Simulation summary

| Formula | Space group | Case | Method | Remark | Isotropic part of the ¹⁷O hyperfine tensor [MHz] | Axial component of the ¹⁷O hyperfine tensor, (A∥ − A_iso)/2 [MHz] | ¹⁷O quadrupole coupling constant [MHz] | net unpaired spin inside the atomic Voronoi polyhedron [electrons] |
|---|---|---|---|---|---|---|---|---|
| monoclinic HfO2 | P21/c | Sc on Hf's site next to Ti on Hf's site, charge 0, spin 1/2, about C1 symmetry, nucleus: O with 2 Hf at 2.04 to 2.05 Å and 1 Sc at 2.12 Å, 2.7 Å from the atom with the most spin | PBEsol on HSE06 geometries | a lower, rearranged state exists | -5.66 | -14.1 | 1.31 | 0.091 |